Computed values

When Ti6Cd2Cu (Fmmm) is calculated with r²SCAN, the lattice constant a is 3.975 Å, the lattice constant b is 11.95 Å, the lattice constant c is 13.01 Å, the density is 6.190 g/cm³, the mean distance to the nearest neighbour is 2.777 Å and the shortest distance from Cu to its first shell of neighbours is 2.746 Å.
We ran HSE06+D3 on HfPtSSe3 (P3m1) (+3% (0001) biaxial strain) and found that its lattice constant a is 3.790 Å, its lattice constant c is 11.40 Å, its density is 7.522 g/cm³, its mean distance to the nearest neighbour is 2.558 Å, its shortest distance from S to its first shell of neighbours is 2.559 Å and its longest distance from S to its first shell of neighbours is 2.559 Å.
When ordered Mg0.75Zn0.25O (P4/nmm) (-2.25% (001) biaxial strain) is calculated with r²SCAN, the lattice constant a is 2.916 Å, the lattice constant c is 17.16 Å, the density is 4.602 g/cm³, the mean distance to the nearest neighbour is 2.062 Å, the shortest distance from O to its first shell of neighbours is 2.062 Å and the longest distance from O to its first shell of neighbours is 2.182 Å.
We ran r²SCAN on Al3NPAs (Imm2) (uniaxial strain ε = -0.5% along [010]) and found that its lattice constant a is 3.676 Å, its lattice constant b is 3.661 Å, its lattice constant c is 15.19 Å, its density is 3.263 g/cm³, its mean distance to the nearest neighbour is 2.182 Å and its shortest distance from N to its first shell of neighbours is 2.024 Å.
We ran r²SCAN on TaNbCu3Al3 (P4mm) and found that its lattice constant a is 3.844 Å, its lattice constant c is 7.924 Å, its density is 7.735 g/cm³ and its mean distance to the nearest neighbour is 2.631 Å.
We ran r²SCAN on ordered Cs1.5Rb0.5S (P-4m2) (pressurized to 0.5 GPa) and found that its lattice constant a is 5.652 Å, its lattice constant c is 7.990 Å, its density is 3.568 g/cm³ and its mean distance to the nearest neighbour is 3.451 Å.
We ran r²SCAN+D3(BJ) on PdSiS4 (P-1) and found that its lattice constant a is 3.361 Å, its lattice constant b is 5.864 Å, its lattice constant c is 5.948 Å, its density is 3.940 g/cm³, its mean distance to the nearest neighbour is 2.305 Å and its mean distance from Si to its 6 nearest neighbours is 2.307 Å.
We ran r²SCAN on MnCo2Ge (Fm-3m) (-0.8% uniaxial strain along [111]) and found that its lattice constant a is 5.677 Å, its density is 8.911 g/cm³, its mean distance to the nearest neighbour is 2.441 Å, its shortest distance from Mn to its first shell of neighbours is 2.444 Å, its longest distance from Mn to its first shell of neighbours is 2.463 Å and its mean transverse strain is 0.179 %. In the lab, unstrained MnCo2Ge (L21, Fm-3m) shows a = 5.743 Å (298 K).